DFT results

Crystal & Symmetry & System & Theory & Remark & Result \\
\hline
TcO2 & Fm-3m & - & optB86b-vdW & - & mean density of states in a window of roughly ±0.2 eV centred on EF 1.296 states/eV per atom; Fermi velocity averaged over the Fermi surface 1.723 10⁵ m/s; energy per atom referenced to the P21/c structure 306.1 meV/atom \\
AlIn2GaO6 & R3 & - & MACE-MPA-0 (machine-learned potential) & - & Hill shear modulus 79.50 GPa; VRH-averaged elastic modulus E 207.9 GPa; C11 314.4 GPa; C12 152.3 GPa; C13 109.7 GPa; C33 262.9 GPa \\
Sr2HfSnO6 & P4/mmm & - & LDA & - & calculated Eg^dir 3.222 eV \\
W4Te3S5 & - & two-dimensional (2D) nanosheet, isotropic in-plane strain of +0.75% & WC & doubtful & work function Φ 5.08 eV \\